Calculated properties

At the r2SCAN+rVV10 level, tetragonal FrNa2Se4Ta in I-42m shows an electron eff. mass (ab plane) of 1.3 m_e and a m_e* along c of 0.83 m_e. According to r2SCAN+rVV10, orthorhombic AsClHg2 in Pmma has an electron effective mass along [010] of 0.050 m_e, a m_e* along c of 0.23 m_e and a m_e* along a of 0.28 m_e. According to r2SCAN meta-GGA, monoclinic GeIr2SiV2 in Pm has an effective mass of electrons in the [101] direction of 0.45 m_e, an effective mass of electrons in the [10−1] direction of 0.48 m_e and an electron effective mass along [010] of 0.48 m_e. At the r2SCAN+U level, monoclinic F5Fe3O in Pm shows an electron effective mass along [010] of 17 m_e and a m_e* along a of 48 m_e.